Calculated properties

- 2H-MoS₂ (P6₃/mmc, no. 194), v_{S}–C_{S} complex, 2H polytype, at the measured lattice, charge 0, C3v symmetry, local vibrational mode: the 2nd highest of 2: GGA-PBEsol harmonic wavenumber 533 1/cm
- gaseous WOS2, name: oxodisulfidotungsten: binary-encounter-Bethe (BEB) theory on G0W0 levels//ωB97X-D3(BJ) (remark: not checked against measurements) peak electron-impact total ionization cross section (TICS) 14.5 Å², position of the maximum in the electron ionisation cross-section 66 eV
- HfSiO4 (I41/amd), N on O's site next to Ti on Hf's site, charge 0, spin 1/2, about Cs symmetry: DD-PBE0 on HSE06 geometries total spin population on the Hf atoms -0.01 electrons, total spin population on the N atoms 0.88 electrons, total spin population on the O atoms 0.14 electrons, total spin population on the Si atoms 0.01 electrons, total spin population on the Ti atoms -0.02 electrons
- amorphous gallium zinc oxide with an atomic Ga:Zn ratio of 1:5, O atom (bonded to 1 Ga and 2 Zn; 3.74 Å from the defect) at interstitial H (charge -1; as a hydroxyl; nearest metals Ga at 2.4 Å, Zn at 2.4 Å, Zn at 2.8 Å, Zn at 3.0 Å and Zn at 3.1 Å): LAK on r²SCAN geometries (remark: such values missed their lab check; a learned potential made the glass; metals trap two of the electrons, and in HSE06 such forms are almost never as stable as charge +1; includes a lasting rearrangement of the glass) C_Q(¹⁷O) 5.02 MHz
- amorphous HfO₂ surface with F at an areal density of 6.7 atoms/nm², surface O atom (bonded to H and 3 Hf; 3.5 Å below the adsorbate-free surface's top heavy atom) beside reacted HCOOH (split into CHO2 (on Hf) and H (on O)), coverage 0.84 per nm²: PBEsol ΔSCF on r²SCAN+rVV10 geometries (remark: its lab check passed, but had no case like this; one small patch, and a learned potential made the glass; the surface is metastable, as it has a lower form; other products may be lower) EB(O 1s) (adsorbate-free surface E_vac = 0, calibrated to one experimental line) 537.90 eV, O 1s relative binding energy (substrate line set to zero) 2.13 eV
- amorphous ZrF₄ (a-ZrF₄), top Zr atom (originally bonded to 6 F) carrying 4 hfac (the surface has 4 F fewer), 1.39 nm² cell: r²SCAN+rVV10 (remark: a state may be metastable; crowded by its periodic images; one site of one small amorphous model) atomic charge of Zr from Bader analysis 2.83 e, sum of the Bader charges of the ligands -2.66 e, distance the Zr atom is displaced outwards 1.57 Å, shortest zirconium–surface bond length 2.13 Å, number of bonds still linking the Zr atom to the surface 2
- the intermediate in the aqueous cleavage of the Si-H bond of SiH2(SiH3)-H (a cluster model of silicon) by HF2⁻ with NH4⁺, 3 further explicit waters, etchant at 1 mol/L, its parts already together, associative path; at this point: adduct: ωB97M-V/SMD//B3LYP-D4 WBI of the Si–H bond to the leaving group 0.91, charge of the central Si in Knizia's intrinsic atomic orbital scheme 0.62 e, intrinsic atomic orbital (IAO) charge of the departing hydrogen -0.19 e, Wiberg bond index (WBI) for the new Si-F bond 0.26
- C (Fd-3m, no. 227), Hᵢ–v_{C} complex, net spin 1 μB at charge 0 and 2 μB at charge -1: DD-r²SCAN (remark: may be a broken-symmetry spin state) (0/1-) defect level above the top of the valence band 2.59 eV, (0/1-) defect level below the bottom of the conduction band 2.99 eV
- Ta2Si (I4/mcm), free-standing 1.76 nm thick (101) film, 27 atomic layers, both faces Ta-terminated and cut 0.34 Å above the next Si layer, 300 K, current along [010]: PBEsol + non-self-consistent spin-orbit coupling on rescaled r²SCAN geometries (remark: not checked against measurements) width-normalised ballistic conductance for a chemical potential shift of -0.2 eV 4.24 G₀/nm, width-normalised ballistic conductance for a chemical potential shift of -0.1 eV 4.29 G₀/nm, width-normalised ballistic conductance for a chemical potential shift of +0.1 eV 3.72 G₀/nm, width-normalised ballistic conductance for a chemical potential shift of +0.2 eV 3.99 G₀/nm
- α-cristobalite SiO₂(101) surface with 2.4 OSi(CH3)3 and 2.4 OH groups per nm², O atom (in O2S; bonded to S) of reacted SO2 (turned into CH3O2S (with CH3 from the slab, on Si)), coverage 0.61 per nm²: r²SCAN on r²SCAN+rVV10 geometries (remark: one of several forms of this termination; other products may be lower) Q_Bader of O (ground state) -1.31 e, Bader charge on O in the core-hole state, including the charge of the hole -0.73 e, increase in the adsorbate's Bader electron population with the core hole (an overestimate of the charge transfer) 0.34
- wurtzite AlN (P63mc), Ca on Al's site next to Hf on Al's site, charge +1, spin 1/2, about C1 symmetry, nucleus: Ca with 5 N at 2.16 to 2.76 Å, part of the defect, 2.19 Å from the atom with the most spin: DD-PBE0 on HSE06 geometries N↑ − N↓ in the atom's Voronoi cell 0.048 electrons
- amorphous In-Ga-Zn-O (In:Ga:Zn = 4:1:1), O atom (bonded to 3 In; 3.80 Å from the defect) at an O vacancy (charge 0; the missing O was bonded to 4 In; nearest metals In at 1.8 Å, In at 2.0 Å, In at 2.4 Å, In at 2.7 Å and In at 3.6 Å): LAK on r²SCAN geometries (remark: such values missed their lab check; a learned potential made the glass; it may ionize in a larger cell) C_Q(¹⁷O) 5.38 MHz
- clean RuO₂(110) surface, ordered monolayer of the phosphonic acid C18H39O3P (R-PO(OH)2 → RPO3H* + H*, R = octadecyl, H* on a surface anion), 5.1 molecules per nm², 2 per cell: BEEF-vdW on rev-vdW-DF2 geometries (remark: this kind of calculation missed its lab check; r2SCAN+rVV10's magnetism here may be an artefact; such changes were mostly too negative; not every molecule is bonded to the surface; protons moved, so the layer isn't quite the equation's product; without spin, though the layer may be magnetic) ΔΦ -0.73 eV
- clean Ge(100)-p(2×2) surface with asymmetric dimers, surface Ge atom (bonded to 4 Ge, and to Zr of the adsorbate; 1.7 Å below the adsorbate-free surface's top heavy atom) beside the adsorbed product of the step ZrCl4 → ZrCl3* + Cl*, coverage 0.78 per nm²: r²SCAN ΔSCF on r²SCAN+rVV10 geometries (remark: its lab check passed, but had no case like this; a 3p hole stands in for the 3d one; the product may have lower forms) EB(Ge 3d5/2) (adsorbate-free surface E_vac = 0, calibrated to one experimental line) 33.55 eV, Ge 3d5/2 relative binding energy (substrate line set to zero) -0.25 eV, initial-state component of the Ge 3d5/2 binding energy shift with respect to the substrate line -0.25 eV, final-state term of ΔEB(Ge 3d5/2) relative to the substrate peak 0.00 eV
- gas-phase dissociative electron attachment e⁻ + LaCl3(OMe2) → LaCl3⁻ + Me2O: CCSD(T)//ωB97X-D3(BJ) (remark: not checked against measurements) Eth (thermochemical, 0 K) -0.25 eV
- amorphous In-Ga-Zn-O (In:Ga:Zn = 1:3:6), Zn atom (bonded to 4 O; 3.94 Å from the defect) at an O vacancy (charge 0; the missing O was bonded to 1 Ga and 2 Zn; nearest metals Zn at 1.3 Å, Ga at 1.6 Å, Ga at 2.8 Å, Zn at 2.9 Å and Zn at 3.4 Å): r²SCAN (remark: such values missed their lab check; a learned potential made the glass) ⁶⁷Zn C_Q -23.6 MHz, quadrupole asymmetry parameter η 0.88